Simulation summary

InAlPAs (space group Pmm2) (+1.5% biaxial strain in the (001) plane, other dimensions held) was studied in HSE06@PBE, where its calculated energy gap equals 1.64 eV.

cadmium sulfide (space group P63/mmc, #194) (+3% (11-20) biaxial strain, out-of-plane dimension fixed) was studied in GGA-PBE, where its calculated smallest direct gap equals 0.242 eV. Measurements on unstrained CdS (P63mc) find a band gap of 2.4 eV (295 K).